formula  case  theory  remark  result
gas-phase formation of GeH3CH2CH3 and ZnH(C2H5) from GeH4 and Zn(C2H5)2 via ligand exchange  -  ωB97X-D3(BJ)  -  Ge–C internuclear separation for the new bond in the first-listed product 1.95 Å; Mayer bond order (MBO) of the newly formed Ge–C bond in the first product 1.02; partial atomic charge (Hirshfeld) on Ge in product 1 0.27 e; length of the newly formed Zn–H bond in the second product 1.54 Å; MBO(Zn–H) for the new bond in the second product 0.94; Hirshfeld charge of the zinc atom in the second product 0.41 e
gaseous GeMe3(StBu)  name: (tert-butanethiolato)trimethylgermane  ωB97X-D3(BJ)  -  germanium–carbon distance (centre to ligand) 1.951 Å; germanium–sulfur distance 2.222 Å; C-Ge-C bond angle (min.) 109 degrees; ∠(C–Ge–C)_max 110 degrees; θ_min(C–Ge–S) 102 degrees; largest C–Ge–S bond angle 114 degrees
gaseous GePhCl3⁺  doublet, cation of: trichloro(phenyl)germane  ωB97X-D3(BJ)  -  germanium–carbon distance (centre to ligand) 1.959 Å; germanium–chlorine distance (centre to ligand) 2.104 Å; θ_min(C–Ge–Cl) 107 degrees; largest C–Ge–Cl bond angle 108 degrees; Cl-Ge-Cl bond angle (min.) 110 degrees; ∠(Cl–Ge–Cl)_max 112 degrees
gaseous GeMe3(OPh)  name: trimethyl(phenoxy)germane  ωB97X-D3(BJ)  -  germanium–carbon distance (centre to ligand) 1.936 Å; germanium–oxygen distance 1.813 Å; C-Ge-C bond angle (min.) 111 degrees; ∠(C–Ge–C)_max 113 degrees; θ_min(C–Ge–O) 103 degrees; largest C–Ge–O bond angle 108 degrees
gaseous Ge(CH2Ph)Cl3⁻  doublet, anion of: (benzyl)trichlorogermane  ωB97X-D3(BJ)  -  germanium–carbon distance (centre to ligand) 1.989 Å; center-to-ligand d_min(Ge–Cl) 2.228 Å; center-to-ligand d_max(Ge–Cl) 2.379 Å; θ_min(C–Ge–Cl) 97 degrees; largest C–Ge–Cl bond angle 100 degrees; Cl-Ge-Cl bond angle (min.) 100 degrees
gaseous GeMe3(Me-amd)⁺  doublet, cation of: (N,N'-dimethylacetamidinato)trimethylgermane  ωB97X-D3(BJ)  -  germanium–carbon distance (centre to ligand) 1.937 Å; center-to-ligand d_min(Ge–N) 2.017 Å; center-to-ligand d_max(Ge–N) 2.868 Å; C-Ge-C bond angle (min.) 111 degrees; ∠(C–Ge–C)_max 118 degrees; θ_min(C–Ge–N) 79 degrees
gaseous GeMeBr⁻  doublet, anion of: bromo(methyl)germanium  ωB97X-D3(BJ)  -  germanium–carbon distance 2.032 Å; germanium–bromine distance 2.515 Å; angle between the Ge–Br and Ge–C bonds 93 degrees
gaseous GePh4  -  PBE0-D3(BJ)  -  Ge-C internuclear separation (center-ligand) 1.944 Å; IAO charge on the central Ge 0.92 e; QTAIM atomic charge q(Ge) at the central atom 1.63 e
gaseous GeMe3(NCO)⁻  doublet, anion of: (isocyanato)trimethylgermane  ωB97X-D3(BJ)  the ion is at best metastable  germanium–carbon distance (centre to ligand) 1.969 Å; germanium–nitrogen distance 1.814 Å; ∠C–Ge–C 107 degrees; θ_min(C–Ge–N) 107 degrees; largest C–Ge–N bond angle 114 degrees
gaseous GeMe⁺  singlet, cation of: methylgermanium  ωB97X-D3(BJ)  -  germanium–carbon distance 1.905 Å
the gas-phase ligand exchange GeCl4 + Zn(C2H5)2 → GeCl3CH2CH3 + Zn(C2H5)Cl  -  ωB97X-D3(BJ)  -  Ge–C internuclear separation for the new bond in the first-listed product 1.93 Å; Mayer bond order (MBO) of the newly formed Ge–C bond in the first product 1.04; partial atomic charge (Hirshfeld) on Ge in product 1 0.42 e; length of the newly formed Zn–Cl bond in the second product 2.11 Å; MBO(Zn–Cl) for the new bond in the second product 1.02; Hirshfeld charge of the zinc atom in the second product 0.50 e
gaseous GeMe2Cl  name: chlorodimethylgermanium  ωB97X-D3(BJ)  -  germanium–carbon distance (centre to ligand) 1.958 Å; germanium–chlorine distance 2.176 Å; ∠C–Ge–C 112 degrees; angle between the Ge–C and Ge–Cl bonds 106 degrees